{"compound": "elementary step *SiO → *O + *Si on Mo(111)", "method": "harmonic transition-state theory on RPBE//rev-vdW-DF2", "base-10 logarithm of the forward reaction rate constant in s⁻¹ at 200 °C": 7.5, "base-10 logarithm of the forward reaction rate constant in s⁻¹ at 300 °C": 8.4, "base-10 logarithm of the forward reaction rate constant in s⁻¹ at 400 °C": 9.1, "log10 of the backward rate constant in site⁻¹ s⁻¹ at 300 °C and unit coverages": 6.7, "log10 of the reaction probability per gas-surface collision at 300 °C": 0.0}
{"compound": "the gas-phase dissociative electron attachment e⁻ + Hf(MeCp)Me(OMe) → HfMe(OMe) + MeCp⁻", "method": "PBE0-D3(BJ)//ωB97X-D3(BJ)", "remark": "not checked against measurements", "thermodynamic energy threshold E_thr at 0 K [eV]": 2.92}
{"compound": "α-cristobalite SiO2(101) with 4.9 single silanols per nm²", "system": "Sn atom (in C4H13N2Sn; bonded to H and 2 N, and to O of the surface) of the adsorbed product of the step O-Sn(NMe2)3* → O-SnH(NMe2)2* + MeN=CH2 (earlier: Sn(NMe2)4 binds at O-H and loses NMe2 as HNMe2), coverage 0.61 per nm²", "method": "r2SCAN+rVV10", "remark": "the product may have lower forms", "interatomic distance between bonded Sn and H atoms [Å]": 1.71, "d_min(Sn–N) [Å]": 2.04, "Sn-N bond length (max) [Å]": 2.05, "bond length between adsorbate Sn and surface O [Å]": 1.95, "vertical offset Δz from the highest non-H atom of the pre-adsorption surface [Å]": 1.5}
{"compound": "polar orthorhombic (Pca21) ZrO2 with Y on 6.25% of the cation sites and compensating vacancies on 1.56% of the O sites", "system": "(001) film at -3% biaxial strain, one quasi-random Zr30Y2O63 cell, single domain, axis 1 the long one and 3 along the polarization as counted from fluorite", "method": "r2SCAN meta-GGA", "remark": "not checked against measurements; functionals disagree widely", "d33,eff of a clamped film along the film normal [pm/V]": -0.84}
{"compound": "ZnInGaO4", "space_group": "R3m, no. 160", "system": "Sc-for-Zn substitution, ordered cell, q = +1, no phonon-electron scattering, n_def = 1e20 cm⁻³, isotropic average", "method": "PBEsol (partly with r2SCAN force constants) + T-matrix and Boltzmann transport", "remark": "the same calculation in r2SCAN missed its lab check on dopants that give free carriers; the defect's scattering is probably a little low; the real, disordered material conducts heat much less well", "phonon thermal conductivity at 200 K [W/m·K]": 38.0, "phonon thermal conductivity at 400 K [W/m·K]": 15.6, "phonon thermal conductivity at 600 K [W/m·K]": 9.78}
{"compound": "an antiparallel bilayer of MoSe2 on WSe2 in AbA CbC stacking", "system": "sites lettered from the bottom, anions in capitals, strained to a common lattice, doped by two symmetric gates, carriers at 300 K, atoms held fixed, steps are vacuum above minus below, each extrapolated to the plane midway between the outermost atoms", "method": "r2SCAN+rVV10", "remark": "this method missed its lab check", "potential jump when doped with 3×10¹³ h⁺/cm² [mV]": -107.4, "potential jump when doped with 1×10¹³ h⁺/cm² [mV]": -64.0, "potential jump when doped with 0.3×10¹³ h⁺/cm² [mV]": -43.5, "step in electrostatic potential with no mobile charge carriers [mV]": -33.2, "out-of-plane potential step at electron sheet concentration ns = 0.3×10¹³ cm⁻² [mV]": -62.8, "out-of-plane potential step at electron sheet concentration ns = 1×10¹³ cm⁻² [mV]": -127.5}
{"compound": "tetragonal (P42/nmc) phase of Hf0.5Zr0.5O2 doped with Sr on 3.12% of cation sites, with 1.56% of the O sites vacant for charge compensation", "system": "zero stress, one Zr16Hf15SrO63 special quasirandom structure (SQS)", "method": "r2SCAN+rVV10", "remark": "the tetragonal cell is distorted, and is tetragonal only on average; the atoms moved further after the cell was relaxed, which leaves some stress", "mass per unit volume [g/cm³]": 8.090, "effective phonon frequency of the polar modes [cm^-1]": 228}
{"compound": "thermal ALD of CuAl2 on Al-terminated θ-CuAl2(001) from Cu(hfac)2, then Al(CH3)2Cl, then H2", "system": "doses: 10 Pa for 2 s then 100 Pa for 10 s then 100 Pa for 10 s, with 5 s purges, hfac: hexafluoroacetylacetonate", "method": "a mean-field microkinetic model on rev-vdW-DF2 (worse than guessing on published processes)", "remark": "this model missed its lab check; the precursor already loosens a ligand as it lands; the model has no sink for the precursor's carbon, so any that stays limits growth; saturation is unsure, as dense layers rebuild the surface; no growth of CuAl2, with solid C favoured; that may be false, as this functional puts deposition too far uphill; not yet steady", "net Al growth per cycle at 200 °C [atoms/nm²]": -0.032, "net Cu growth per cycle at 200 °C [atoms/nm²]": 0.068}
{"compound": "aqueous cleavage of the Si-O bond of Si(OSi(OH)3)F2-OSi(OH)3 (a cluster model of SiO2) by HF", "system": "microsolvated by 3 extra waters, 1 mol/L etchant, associative route", "method": "LC-ωPBE-D3(BJ)/SMD//B3LYP-D4", "remark": "this method missed its lab check; the change with temperature is unreliable", "decadic logarithm of the Eyring–Polanyi rate per bond in s⁻¹ at 80 °C with etchant at 1 mol dm⁻³": 5.2}
{"compound": "β-Si3N4", "system": "O-for-N substitution next to a missing Si atom, charge -3, Cs symmetry, local vibrational mode: the only one found about its light atoms, in a phonon gap", "method": "r2SCAN meta-GGA", "remark": "its lab check passed, but had no case like this; further local modes may be missing; may lie within the host's longitudinal optical band", "wave number within the harmonic approximation [cm^-1]": 758}
{"compound": "bare W(110) surface relative to amorphous SiO2 with 4.1 OH nm⁻²", "system": "initial uptake of MoCl5 after the inhibitor dichlorodimethylsilane (100 Pa; a layer with a one-molecule gap in each cell wherever it stays), precursor supplied at 10 Pa", "method": "transition-state theory on rev-vdW-DF2//r2SCAN+rVV10 (no better than guessing on published processes)", "remark": "this method missed its lab check on sticking probabilities; first steps on ideal surfaces, not a film's selectivity; one patch of a glass that a learned potential made; the slab has a lower form; this approach missed its lab check on selectivity; uptake on SiO2 may be too low; uptake on W(110) may be too high", "log10 of the W(110)/SiO2 uptake rate ratio at 250 °C": 2.0, "log10 of the W(110)/SiO2 uptake rate ratio at 400 °C": 2.5, "log10 of the W(110)/SiO2 uptake rate ratio at 550 °C": 2.8}
{"compound": "amorphous In-Ga-Zn-O (In:Ga:Zn = 1:3:2)", "system": "Zn atom (neighbours O at 1.94, 1.98, 2.09 and 2.44 Å; nearest metal In at 2.95 Å; 2.01 Å from the defect) at an O vacancy (charge +1; the missing O was bonded to 1 In, 1 Ga and 1 Zn; nearest metals Ga at 1.7 Å, Zn at 2.0 Å, In at 2.5 Å, Ga at 3.1 Å and In at 3.4 Å)", "method": "HSE06 on r2SCAN geometries", "remark": "not checked against measurements; a learned potential made the glass; the isotropic part lacks core polarization; this form is never the stable one in HSE06", "a_iso(⁶⁷Zn) [MHz]": 115, "⁶⁷Zn hyperfine tensor eigenvalue closest to zero [MHz]": 106, "⁶⁷Zn hyperfine tensor eigenvalue of second-largest magnitude [MHz]": 108, "⁶⁷Zn hyperfine coupling Azz (largest-magnitude principal value) [MHz]": 130}
{"compound": "SiBr2CH3* → SiBrCH3* + Br* on the Si-terminated TaSi2(10-12) surface", "method": "harmonic transition-state theory on r2SCAN+rVV10//rev-vdW-DF2", "remark": "the same calculation in rev-vdW-DF2 missed its lab check on barriers", "base-10 logarithm of the forward reaction rate constant in s⁻¹ at 200 °C": 12.1, "base-10 logarithm of the forward reaction rate constant in s⁻¹ at 300 °C": 12.2, "base-10 logarithm of the forward reaction rate constant in s⁻¹ at 400 °C": 12.2, "log10 of the backward rate constant in site⁻¹ s⁻¹ at 300 °C and unit coverages": 7.9}
{"compound": "cyclo[CH2CH2CH2CH2CH2]* + * → cyclo[CH2CH2CH2CH2CH]* + H* over Ru(10-15)", "method": "RPBE//rev-vdW-DF2", "remark": "not checked against measurements", "reaction energy E_rxn, non-interacting separate adsorbates [eV]": -0.39}
{"compound": "gaseous WO3", "system": "name: tungsten trioxide", "method": "binary-encounter-Bethe (BEB) theory on Hartree-Fock orbitals with an ωB97M-V threshold", "remark": "not checked against measurements; Hartree-Fock's electronic state may differ from DFT's", "100 eV total electron ionisation (EI) cross-section [Å²]": 8.39, "200 eV total electron ionisation (EI) cross-section [Å²]": 7.22, "500 eV total electron ionisation (EI) cross-section [Å²]": 4.54, "1000 eV total electron ionisation (EI) cross-section [Å²]": 2.83}
{"compound": "amorphous In-Ga-Zn oxide (In:Ga:Zn = 1:1:2)", "system": "In atom (bonded to 6 O at 2.06 to 2.47 Å), defect-free, quenched sample 3", "method": "HSE06 on r2SCAN geometries", "remark": "such values missed their lab check, which had only other elements; a learned potential made the glass; the sign means little, as η is near 1", "¹¹⁵In NQCC (C_Q) [MHz]": 227}
{"compound": "solid LaCl3", "space_group": "P63/m", "system": "etch reaction LaCl3(s) + THF(g) → LaCl3(THF)(g)", "method": "r2SCAN+rVV10", "energy change of the overall reaction per etched atom [eV]": 2.14}
{"compound": "V_O–F complex near the a-SiO2/a-InGaZnO4 interface", "system": "in the amorphous SiO2, 5.6 Å away from interface 1", "method": "HSE06 hybrid DFT", "remark": "one site in one model; not checked against measurements", "passivation reaction energy at the midgap Fermi level of amorphous InGaZnO4, chemical potential set by F2 molecules (negative if exothermic) [eV]": -4.01, "reaction energy of passivation by HF with release of 1/2 H2, Fermi level at midgap of amorphous InGaZnO4 (negative = exothermic) [eV]": -1.10}
{"compound": "amorphous In-Ga-Zn oxide (In:Ga:Zn = 3:1:2)", "system": "Zn atom (neighbours O at 1.85, 1.88 and 1.93 Å; nearest metal Ga at 2.78 Å; 2.17 Å from the defect) at an O vacancy (charge +1; the missing O was bonded to 1 In and 2 Zn; nearest metals In at 2.0 Å, Zn at 2.1 Å, Zn at 2.2 Å, In at 3.3 Å and Ga at 3.5 Å)", "method": "r2SCAN meta-GGA", "remark": "a learned potential made the glass; this form is never the stable one in HSE06", "s-like net spin within the atom's PAW radius [electrons]": 0.003, "np↑ − np↓ within the atomic PAW sphere [electrons]": 0.011, "net spin of d character in the atom's projector augmented-wave sphere [electrons]": 0.010}
{"compound": "H-terminated Si(001)-(2×1) except at the reaction site", "system": "reaction GeH3* + H* → GeH2* + H2(g) (elimination from an adsorbed fragment; the group's H leaves with the other site's H) at neighbouring atoms of two dimers in one row (Ge-GeH3 and Ge-H), cell cross-section 2.36 nm² parallel to the surface", "method": "rev-vdW-DF2//r2SCAN+rVV10", "remark": "not checked against measurements", "activation barrier [eV]": 2.02, "reverse activation energy from an intermediate [eV]": 1.37}
{"compound": "monolayer MoSe2 capped with one MoSSe layer (Se-Mo-S, S facing up) in AbA BaB stacking order", "system": "stacking listed bottom to top, anions in uppercase, layers strained to a common in-plane lattice constant", "method": "rev-vdW-DF2", "remark": "not checked against measurements", "energy of the valence band top measured from the vacuum level above [eV]": -6.053, "conduction band minimum relative to the top vacuum level [eV]": -4.893}
{"compound": "gaseous RhH(CO)⁺", "system": "cation of: carbonylhydridorhodium", "method": "ωB97M-V//ωB97X-D3(BJ)", "lowest-energy spin multiplicity": 2}
{"compound": "gaseous RhClBr2", "system": "name: dibromochlororhodium", "method": "PBE0-D3(BJ)//ωB97X-D3(BJ)", "remark": "not checked against measurements; a ground state's spin is unsure; the ion may have a lower form", "ionization energy (adiabatic) [eV]": 9.35}
{"compound": "Ce:ZrO2 in the antipolar Pbca phase, 3.12 cation% Ce", "system": "zero stress, one Zr31CeO64 special quasirandom structure (SQS)", "method": "DFT-LDA", "smallest of the three pseudocubic lattice parameters [Å]": 5.001, "median of the three pseudocubic lattice parameters [Å]": 5.043, "longest pseudocubic lattice parameter [Å]": 5.219}